Simulation summary

r2SCAN meta-GGA run on ThTe2I2 (space group #2) finished: conduction-band density of states effective mass = 2.50 m₀, m*e along the heaviest axis = 4.02 m₀, r2SCAN DOS effective mass of holes = 3.86 m₀, mh* along the lightest direction = 0.85 m₀, maximum eigenvalue of the hole effective-mass tensor = 21.7 m₀, mean intralayer effective mass of holes with the r²SCAN functional = 2.58 m₀
r²SCAN+rVV10 run on InGeS (space group #166) finished: conduction-band density of states effective mass = 0.10 m₀, smallest principal value of the conduction-band effective mass tensor = 0.08 m₀, m*e along the heaviest axis = 0.12 m₀, vertical energy gap from the conduction band edge to the next band up = 1.25 eV, hole density-of-states effective mass = 0.63 m₀, mh* along the lightest direction = 0.11 m₀
r²SCAN+rVV10 run on CsGeIBr2 (space group #19) finished: conduction-band density of states effective mass = 2.16 m₀, smallest principal value of the conduction-band effective mass tensor = 0.28 m₀, m*e along the heaviest axis = 40.9 m₀, vertical energy gap from the conduction band edge to the next band up = 0.00 eV, hole density-of-states effective mass = 3.56 m₀, mh* along the lightest direction = 1.69 m₀
r²SCAN+rVV10 run on CdSb2O4 (space group #12) finished: conduction-band density of states effective mass = 1.98 m₀, smallest principal value of the conduction-band effective mass tensor = 0.56 m₀, m*e along the heaviest axis = 1.78 m₀, vertical energy gap from the conduction band edge to the next band up = 0.88 eV, hole density-of-states effective mass = 1.83 m₀, mh* along the lightest direction = 0.59 m₀
r2SCAN meta-GGA run on Zn4Sb2O9 (space group P-3c1) finished: conduction-band density of states effective mass = 0.24 m₀, smallest principal value of the conduction-band effective mass tensor = 0.25 m₀, m*e along the heaviest axis = 0.25 m₀, vertical energy gap from the conduction band edge to the next band up = 1.65 eV, hole density-of-states effective mass = 2.64 m₀, mh* along the lightest direction = 1.32 m₀
r²SCAN+D4 run on Hg2AsI (space group #51) finished: conduction-band density of states effective mass = 0.10 m₀, minimum energy separation to the next conduction band for states near the CBM = 0.87 eV, smallest principal value of the conduction-band effective mass tensor = 0.05 m₀, m*e along the heaviest axis = 0.18 m₀, vertical energy gap from the conduction band edge to the next band up = 0.98 eV, hole density-of-states effective mass = 2.66 m₀
r²SCAN+rVV10 run on α-Mg3Sb2 finished: conduction-band density of states effective mass = 0.69 m₀, smallest principal value of the conduction-band effective mass tensor = 0.22 m₀, m*e along the heaviest axis = 0.28 m₀, vertical energy gap from the conduction band edge to the next band up = 4.06 eV, hole density-of-states effective mass = 0.50 m₀, mh* along the lightest direction = 0.12 m₀ [observed: hole mass 0.57 m_e (hexagonal, density-of-states)]
r²SCAN+rVV10 run on Mg2PbBi2 (space group P-3m1) finished: conduction-band density of states effective mass = 0.15 m₀, smallest principal value of the conduction-band effective mass tensor = 0.07 m₀, m*e along the heaviest axis = 1.03 m₀, vertical energy gap from the conduction band edge to the next band up = 0.90 eV, hole density-of-states effective mass = 0.96 m₀, mh* along the lightest direction = 0.26 m₀
r2SCAN meta-GGA run on InOI (space group #59) finished: conduction-band density of states effective mass = 0.23 m₀, smallest principal value of the conduction-band effective mass tensor = 0.20 m₀, m*e along the heaviest axis = 0.29 m₀, vertical energy gap from the conduction band edge to the next band up = 2.23 eV, hole density-of-states effective mass = 3.57 m₀, mh* along the lightest direction = 0.39 m₀
r²SCAN+rVV10 run on Mg4As2S (space group Fd-3m) finished: conduction-band density of states effective mass = 0.22 m₀, smallest principal value of the conduction-band effective mass tensor = 0.23 m₀, m*e along the heaviest axis = 0.23 m₀, vertical energy gap from the conduction band edge to the next band up = 2.33 eV, hole density-of-states effective mass = 1.81 m₀, mh* along the lightest direction = 0.85 m₀
r²SCAN+rVV10 run on Hg2WO4 (space group C2/c) finished: conduction-band density of states effective mass = 1.01 m₀, smallest principal value of the conduction-band effective mass tensor = 0.28 m₀, m*e along the heaviest axis = 1.22 m₀, vertical energy gap from the conduction band edge to the next band up = 0.58 eV, hole density-of-states effective mass = 1.15 m₀, mh* along the lightest direction = 0.55 m₀
r²SCAN+rVV10 run on CaGeSe2 (space group #6) finished: conduction-band density of states effective mass = 0.75 m₀, smallest principal value of the conduction-band effective mass tensor = 0.21 m₀, m*e along the heaviest axis = 1.20 m₀, vertical energy gap from the conduction band edge to the next band up = 0.63 eV, hole density-of-states effective mass = 0.55 m₀, mh* along the lightest direction = 0.29 m₀